DFT results

r2SCAN-D4//PBE0-D3(BJ) predicts that the gas-phase reaction GaMeF2 → GaMeF + F (remark: not checked against measurements) has a bond dissociation enthalpy at 298 K of 527.3 kJ/mol.

r2SCAN-D4//PBE0-D3(BJ) gives the gas-phase reaction InCl2(OH) → InCl(OH) + Cl (remark: not checked against measurements) a bond dissociation enthalpy at 298 K of 355.6 kJ/mol.

CCSD(T)//PBE0-D3(BJ) gives the gas-phase reaction SnH3Ph → SnH3 + Ph (remark: not checked against measurements) a bond dissociation enthalpy at 298 K of 326.3 kJ/mol.

ωB97M-V//PBE0-D3(BJ) predicts that the gas-phase reaction InCl2(OMe) → InCl2 + OMe (remark: not checked against measurements) has a bond dissociation enthalpy at 298 K of 276.7 kJ/mol, a Gibbs energy of reaction at 298 K and 1 bar of 230 kJ/mol, a Gibbs energy of reaction at 500 K and 1 bar of 196 kJ/mol and a Gibbs energy of reaction at 700 K and 1 bar of 162 kJ/mol.

r2SCAN-D4//PBE0-D3(BJ) gives the gas-phase reaction InMe2(OiPr) → InMe(OiPr) + Me (remark: not checked against measurements) a bond dissociation enthalpy at 298 K of 229.4 kJ/mol.

ωB97M-V//PBE0-D3(BJ) predicts that the gas-phase reaction BiMe2(SiH3) → BiMe2 + SiH3 (remark: not checked against measurements) has a bond dissociation enthalpy at 298 K of 219.5 kJ/mol, a Gibbs energy of reaction at 298 K and 1 bar of 174 kJ/mol, a Gibbs energy of reaction at 500 K and 1 bar of 142 kJ/mol and a Gibbs energy of reaction at 700 K and 1 bar of 112 kJ/mol.

CCSD(T)//PBE0-D3(BJ) gives the gas-phase reaction BiHCl2 → BiCl2 + H (remark: not checked against measurements) a bond dissociation enthalpy at 298 K of 224.7 kJ/mol.

PBE0-D3(BJ) predicts that the gas-phase reaction Ru(cod)(CO)3 → Ru(cod)(CO)2 + CO (cod: 1,5-cyclooctadiene) (remark: this method missed its lab check) has a bond dissociation enthalpy at 298 K of 149.3 kJ/mol and a reaction entropy at 298 K and 1 bar of 152 J/(mol K).